First-principles data

α-cristobalite SiO2(101) slab bearing 4.9 single silanols (≡Si-OH) per square nanometer of surface, band of the twist of CH2 bonded to C and N (one mode per cell) at the reacting site before the step O-Hf(NEtMe)(OH)2* + H2O → O-Hf(OH)3* + HNEtMe (earlier: Hf(NEtMe)4 binds at O-H and loses NEtMe as HNEtMe, then H2O replaces the grafted group's NEtMe with OH, releasing HNEtMe (twice)), 1.6 nm² cell | r2SCAN+rVV10 (remark: not checked against measurements) | integrated IR absorption intensity per cell, polarised along the surface normal: 2.6 km/mol
In–O bond cleavage in In(OH)F(H2O)-OIn(OH)2(H2O) (a cluster model of In2O3) by HF2⁻ in aqueous solution, 3 further explicit waters, etchant at 1 mol/L, a path on which the metal first binds the new group | ωB97M-V/C-PCM//B3LYP-D4 (remark: this method missed its lab check; includes the metal's uptake of water; the metal may hold too few waters; forms with a further bridge, which can be much lower, were left out) | free energy of the In–F bond-forming transition state TS1 relative to the isolated reactants at 25 °C: -76.2 kJ mol⁻¹ | ΔG of the first intermediate (bond unbroken, new non-aqua ligand on the metal) vs. separated reactants at 25 °C: -122.9 kJ mol⁻¹ | G_rel(TS2) at 25 °C (In–F bond making, isolated reactants = 0): -86.3 kJ mol⁻¹ | ΔG(separated reactants → Int2) at 25 °C, with the bond still intact and a new ligand other than water on the metal: -134.2 kJ mol⁻¹ | TS3 free energy vs. free reactants (In-O bond rupture, 25 °C): -85.5 kJ mol⁻¹
SiH2CH3 adsorbed on Si-terminated C54-TiSi2(111) precovered with 5.9 I per nm², 1.36 nm² cell | r2SCAN+rVV10//rev-vdW-DF2 (remark: the same calculation in rev-vdW-DF2 missed its lab check on clean surfaces; the surface itself rearranges; the layer has a lower arrangement that the search missed) | formation energy referenced to gas-phase CH4, SiH4 and H2: 0.05 eV | ΔΔE_ads vs. clean surface (positive = weaker binding): 0.35 eV
indium vacancy with incorporated hydrogen near the interface between amorphous HfO2 and the amorphous In2O3 beneath it, 0.8 Å into the amorphous In2O3 from interface 1 | HSE (remark: one site in one model) | integrated spin density in charge state -2: 0.00 μB | shortest interatomic distance from the H atom to a bonded neighbour, O, charge state -2: 0.971 Å | q_IAO(H), charge state -2: 0.41 e
platinum in place of an tantalum atom in amorphous Ta50N32O18, mean over sites | PBEsol on r2SCAN geometries (remark: not checked against measurements; a learned potential made the glass; other atoms move most in some hops; sites were chosen for an easy hop of the host's atom) | migration energy for exchange with a neighbouring Ta vacancy: 2.86 eV
InAlP2 [P-4m2], Be on Al's site, with the pure elements as reservoirs | rev-vdW-DF2 with HSE06 band edges (remark: not checked against measurements) | formation energy ΔEf with the Fermi level at the center of the bandgap: 0.73 eV | most stable charge state with the Fermi level at midgap: -1 e
Gd-substituted polar orthorhombic HfO2 with Gd on 6.25% of cation sites and 1.56% of the O sites vacant to compensate it, (111) film at -3% biaxial strain, one quasi-random Hf30Gd2O63 cell, uniform polarization reversal with the polar and spacer layers swapping roles | r2SCAN+rVV10 (remark: this method missed its lab check; real films switch at far lower fields) | theoretical intrinsic coercivity from the steepest slope of the polarization-reversal path, forward: 8.7 MV/cm | intrinsic coercive field from the maximum slope of the switching path, backward: 8.7 MV/cm
ZrHfO4 [Pc], (H_i + H_i) complex, polar orthorhombic phase, Hf and Zr in alternate (001) planes, charge -2, C1 symmetry, local vibrational mode: the 2nd highest of 6 | HSE06 at r2SCAN's lattice | harmonic vibrational frequency (96-site supercell, single k-point): 1583 cm-1
pseudomorphic Si0.75Ge0.25 on Si(001), Si atom (bonded to 3 Si at 2.36 to 2.43 Å; 2.1 Å from the defect's centre; 7.5 Å into the Si from the other interface) at a Si vacancy (charge -2; 7.5 Å into the Si from the interface) in a stack | r2SCAN ΔSCF on HSE06 geometries (remark: atoms' shifts narrowly missed their lab check; one small model of the interface; the frozen core made Si's shifts 12% too large in test molecules; includes this model's interface dipole) | ΔEB(Si 2p) with respect to the mean EB inside the Si0.75Ge0.25 without the defect: -0.93 eV
Nb(CH3)3Cl2* → Nb(CH3)2Cl2* + CH3* on I-precovered, Si-terminated NbSi2(10-12) (5.2 I/nm²), 1.53 nm² cell | RPBE//rev-vdW-DF2 (remark: the layer rearranges into a higher form than its reference, and a lower one may exist; the reactant is unbound in this method, so this means little) | reaction barrier measured from the adsorbed reactant: 4.10 eV
β-Si3N4(0001) with 6.0 OH and 6.0 NH per nm², band of the N-H stretch of hydrogen-bonded NH bonded to two Si (one mode per cell) at the reacting site after the step O-H* + Hf(NMe2)4 → O-Hf(NMe2)3* + HNMe2, 1.5 nm² cell | rev-vdW-DF2 (remark: the product may have lower forms) | average bond length for the stretching mode: 1.023 Å
silicon dangling bond with two Si neighbors and one O neighbor, near the interface between Si(001) and Al2O3, 0.6 Å into the Si from interface 2, the lower (001) face of Si against Al2O3, total charge 0, reaction: Si• + HCl → Si-Cl + H | HSE (remark: one path at one site in one model; the released atom ends up bonded, not free; an end point may not be fully relaxed; not checked against measurements) | initial-state energy, EIS, with the lone neutral dangling bond and HCl in the gas phase as the energy zero: 0.88 eV | formation energy of the final state from the neutral dangling bond and gas-phase HCl: -0.27 eV
rutile GeO2 [P42/mnm], W_Ge center | r2SCAN with HSE06 band edges (remark: such peaks were too low in GaN) | luminescence band maximum for radiative capture of an electron by the defect with charge +2: 1.37 eV
surface reaction Rh(CH2CHCHCH2)* + O* = Rh* + CH2CHCH(CH2)O* on the (100) facet of Rh | harmonic transition-state theory on optB88-vdW//rev-vdW-DF2 (remark: the same calculation in rev-vdW-DF2 missed its lab check on barriers; an earlier saddle may be higher) | log10 of the forward rate constant in s⁻¹ at 200 °C, per site at unit coverages: -6.6 | log10 of the forward rate constant in s⁻¹ at 300 °C, per site at unit coverages: -3.3 | log10 of the forward rate constant in s⁻¹ at 400 °C, per site at unit coverages: -1.0 | log10 kb (s⁻¹ per site, unit coverages) at 300 °C: 3.9
one Se atom on free-standing monolayer 1H-WS2 with two S vacancies, one in each face and as close as they can be, at the transition state for passing through | r2SCAN+rVV10 (remark: bonds of the sheet break open) | highest harmonic vibrational frequency of the guest (sheet fixed): 327 cm-1 | 2nd highest harmonic wavenumber of the guest with the sheet frozen: 326 cm-1 | partial-Hessian harmonic wavenumber of the guest, 3rd highest mode, imaginary reported as negative: -118 cm-1
gaseous Mo(NtBu)2(NMe2), name: bis(tert-butylimido)(dimethylamido)molybdenum | binary-encounter-Bethe (BEB) theory on G0W0 levels//ωB97X-D3(BJ) (remark: not checked against measurements) | peak value of the total electron ionisation cross-section Q_ion: 43.4 Å² | electron energy E_max at peak ionization cross section: 72 eV
GaP, Hf_Ga center, in its lowest form at each charge | HSE (remark: a charge isn't stable at this strain; not checked against measurements) | charge transition level ε(0/-1) relative to the VBM at -2% biaxial strain in the (001) plane, most favorable defect orientation: 2.090 eV | charge transition level ε(0/-1) relative to the VBM at +2% biaxial strain in the (001) plane, most favorable defect orientation: 2.047 eV
O vacancy near the interface of an amorphous HfO2 layer on a WS2 monolayer, 1.6 Å into the amorphous HfO2 from interface 2, total charge +1, reaction: H in the O vacancy → the vacancy + H on a nearby anion | r2SCAN+rVV10 (remark: one path at one site in one model; may include a change elsewhere in the stack; only H's modes are counted; not checked against measurements) | ΔZPE of the forward barrier for H: -0.060 eV | ZPE correction to the forward barrier (D): -0.042 eV | ZPE correction to the reverse activation energy (H): -0.174 eV | zero-point energy correction to the reverse barrier for deuterium: -0.123 eV | reaction ZPE change, products minus reactants, with ¹H: 0.114 eV | ZPE correction to the reaction energy (D): 0.081 eV
F on the O site at the 180° domain boundary on the (21-30) plane in wurtzite ZnO, an IDB* with a kink every 2½ cells, whose step moves those kinks, charge +1, one defect per 89 Å² of wall | HSE06 on r2SCAN+rVV10 geometries (remark: not checked against measurements; uncorrected for its images' field, which can attract the wall) | trapping energy of the defect at the domain wall, positive if attractive: 0.144 eV | magnitude of ΔE between the domains on either side of the wall: 0.003 eV
RuCp2 adsorbed on graphite(0001), coverage 0.77 per nm², intact | r2SCAN+rVV10 (remark: not checked against measurements) | binding energy to the surface (negative if bound): -0.55 eV
non-passivated (11-20) surface of 4H-SiC, Cl atom (bonded to Si of the surface) of reacted SiCl4 (split into Cl3Si (on C and Si) and Cl (on Si)), coverage 0.93 per nm² | r2SCAN on r2SCAN+rVV10 geometries (remark: other products may be lower) | ground-state QTAIM charge of Cl: -0.77 e | q_Bader(Cl) with the core hole (hole charge included): -0.03 e | extra electrons in the adsorbate's Bader volumes with the core hole relative to the ground state (overestimate of charge transfer): 0.20
gas-phase HBr activation by CuCl through oxidative addition to yield CuHBrCl | ωB97M-V//ωB97X-D3(BJ) | triplet-path quantum tunneling correction factor (Eckart method, highest TS, T = 100 °C): 1.1 | triplet-path quantum tunneling correction factor (Eckart method, highest TS, T = 200 °C): 1.1 | triplet-path quantum tunneling correction factor (Eckart method, highest TS, T = 300 °C): 1 | triplet-path quantum tunneling correction factor (Eckart method, highest TS, T = 400 °C): 1
amorphous HfO2 bearing 6.7 OH groups per square nanometer, Cl atom (in CH3Cl2Si; bonded to Si; one of 2 alike) of reacted SiMeCl3 (split into CH3Cl2Si (on O) and Cl (on Hf)), coverage 0.84 per nm² | PBEsol ΔSCF on r2SCAN+rVV10 geometries (remark: its lab check passed, but had no case like this; one small patch, and a learned potential made the glass; other products may be lower) | Cl 2p3/2 BE (vs. E_vac of the adsorbate-free surface, one-point calibration to experiment): 204.80 eV
a-Ga2O3, O atom (of a hydroxyl; neighbours Ga at 1.99 Å (which has 5 O), Ga at 2.04 Å (5 O), Ga at 2.04 Å (5 O); H at 1.011 Å; 1.01 Å from the defect) at interstitial H (charge -1; as a hydroxyl; nearest metals Ga at 2.4 Å, Ga at 2.5 Å, Ga at 2.6 Å, Ga at 2.6 Å and Ga at 2.9 Å) | HSE06 ΔSCF on r2SCAN geometries (remark: a learned potential made the glass; metals trap two of the electrons; includes a lasting rearrangement of the glass; without the cell's charged background, about 0.2 eV higher per unit of positive charge) | core-electron binding energy shift ΔCEBE of O 1s from the O mean in the defect-free film: 0.14 eV
non-polar orthorhombic (Pbcn) HfO2 with Tm on 6.25% of the cation sites and compensating vacancies on 1.56% of the O sites, stress-free, one quasi-random Hf30Tm2O63 cell | r2SCAN+rVV10 (remark: not checked against measurements) | energy above the polar orthorhombic phase (Pca2_1): 92.0 meV per formula unit
Cl substituting for Si at the coincidence interface of tetragonal MoSi2(110) with TiN(001), substituting on the most open Si site, one solute atom per 1.06 nm², matched at 6:12 surface cells, rotated by 1.7°, TiN strained by 2.7% and -3.8% | r²SCAN (remark: not checked against measurements; an idealized interface, with no sites tried inside the TiN) | ΔE_seg from a substitutional site in bulk MoSi2 (negative = attractive): -2.62 eV
the gas-phase protolysis MoOCl3F + HF → MoOCl2F2 + HCl | r2SCAN-D4//ωB97X-D3(BJ) (remark: the same calculation in ωB97M-V missed its lab check on activation energies) | enthalpy of activation at 298 K (singlet pathway, from separated reactants): 10.0 kJ mol⁻¹
otherwise clean InN(11-20), reaction NH3(g) + H* → NH2* + H2(g) (exchange with a surface group; the molecule's H atom bonds to the surface group's H atom, and the rest of the molecule stays on the surface) at a surface In atom, 1.40 nm² cell | ωB97M-V//r2SCAN+rVV10 (remark: not checked against measurements; a higher saddle may lie on the way; a lower path may exist; the barrier may be largely the molecule's release from another site; the saddle covers only a later part of the step; the saddle covers only part of the step) | reverse activation energy from the adsorbed products: 0.15 eV
amorphous Ga-Zn oxide (Ga:Zn = 5:1), O atom (bonded to 2 Ga and 1 Zn; to 2 Ga and 2 Zn without the defect; 2.64 Å from the defect) at an O vacancy (charge +2; the missing O was bonded to 2 Ga and 2 Zn; nearest metals Ga at 2.2 Å, Ga at 2.4 Å, Zn at 2.5 Å, Zn at 2.8 Å and Ga at 3.4 Å) | r²SCAN (remark: not checked against measurements; a learned potential made the glass; without the cell's charged background, about 0.2 eV higher per unit of positive charge; with the core hole its sign may differ) | initial-state O 1s core-level shift (CLS) from the mean O binding energy in the defect-free film: -0.05 eV | defect-induced initial-state shift in the O 1s binding energy of the same atom: 0.07 eV
O2 adsorption on the bare tetragonal-phase SrTiO3(001) slab, TiO2 termination, coverage 0.83 per nm², intact | ωB97M-V//r2SCAN+rVV10 (remark: not checked against measurements; the real surface's reconstruction is left out) | binding energy to the surface (negative if bound): -0.21 eV
bilayer of ZrSSe (S-Zr-Se from the bottom) with its upper layer shifted 1/6 of the cell's long diagonal from AbC CaB stacking, sites lettered from the bottom, anions in capitals, AbC AbC is at 1/3 | r2SCAN+rVV10 (remark: not checked against measurements) | total energy relative to the AbC AbC-stacked bilayer: 50.38 meV per unit cell | interlayer spacing d (between the facing atomic planes): 3.393 Å | electrostatic potential of the top vacuum region relative to the bottom one: -141.7 mV
amorphous gallium zinc oxide with an atomic Ga:Zn ratio of 2:1, O atom (neighbours Ga at 1.91 Å (which has 4 O), Ga at 1.97 Å (4 O), Ga at 2.09 Å (5 O), Zn at 2.25 Å (4 O); 2.0 Å from the defect) at an O vacancy (charge +2; the missing O was bonded to 2 Ga and 1 Zn; nearest metals Zn at 1.9 Å, Ga at 1.9 Å, Ga at 3.0 Å, Zn at 3.3 Å and Ga at 3.5 Å), 1 eV broadening, energy scale calibrated to ZnO's measured peak | LAK with a full core hole on r2SCAN geometries (remark: such values missed their lab check; a learned potential made the glass) | photon energy at which the O K-edge absorption cross section first reaches 0.25 Mb: 531.95 eV | E_centroid (O K-edge XAS, 528–548 eV): 538.47 eV | position of the 1st of 2 absorption peaks at the O K edge: 534.0 eV | E_peak (O K-edge XAS, 2nd of 2 peaks): 537.5 eV